DFT results

When oxygen replacing nitrogen (site 1 of 2) in triclinic In4N2PAs in No. 1 (1/8 substitution) is calculated with DFT-HSE06, the D(E) averaged from about 0.4 eV below to about 0.4 eV above EF is 0.065 states/eV per atom.
When the (111) surface of cubic Ni6In2N in No. 225 (slab thickness = 13.0 Å) is calculated with r2SCAN+rVV10, the surface energy γ is 1.63 J/m².
When a neutral missing niobium atom in tetragonal Nb2PtPd9 in No. 123 (24 atoms per supercell) is calculated with DFT-PBEsol (remark: doubtful), the D(E) averaged from about 0.4 eV below to about 0.4 eV above EF is 0.850 states/eV per atom.
We ran DFT-HSE06 on a neutral missing silicon atom (5-fold site) in tetragonal ordered LaPt2Sn0.5Si1.5 in No. 115 (30 atoms per supercell) and found that its D(E) averaged from about 0.4 eV below to about 0.4 eV above EF is 0.403 states/eV per atom.
We ran vdW-DF2 on the (110) surface of tetragonal Y3ScIr4 in No. 123 (slab thickness = 11.6 Å) and found that its vacuum work function is 4.04 eV.
We ran DFT-PBEsol on monoclinic ordered GaSc0.5Al1.5N2P in No. 8 and found that its V/N is 14.3 Å^3/atom.
When the (110) surface of tetragonal Ca3Mg2Ag in No. 123 (slab thickness = 7.9 Å) is calculated with r2SCAN+D3(BJ), the D(E) averaged from about 0.2 eV below to about 0.2 eV above EF is 0.835 states/eV per atom.
We ran DFT-PBEsol on tetragonal SmRh2B2C in No. 139 and found that its a is 3.778 Å, its c lattice constant is 10.32 Å, its mass per unit volume is 8.784 g cm⁻³, its avg. NN distance rNN is 1.919 Å and its smallest interatomic separation is 1.495 Å.
We ran DFT-r2SCAN on orthorhombic Ag12SnSb3 in No. 42 and found that its D(E) averaged from about 0.4 eV below to about 0.4 eV above EF is 0.227 states/eV per atom and its Ag3Sn–Ag3Sb mixing energy (Pmmn endmembers as reference) is -0.522 meV atom⁻¹.
We ran HISS on the (010) surface of monoclinic La2CuSi2 in No. 12 (slab thickness = 6.3 Å) and found that its calculated Eg is 0.00 eV.
We ran PBEsol+DMFT on rhombohedral Ir3RuO8 in No. 148 and found that its largest screened d-shell local moment in the paramagnetic phase is 0.421 μ_B, its maximum instantaneous local moment of a d shell is 1.523 μ_B and its quasiparticle mass enhancement factor m*/mb is 1.127.
When the (010) surface of monoclinic KO3I in No. 11 (slab thickness = 9.6 Å) is calculated with DFT-PBEsol, the CBM depth below vacuum is 3.05 eV.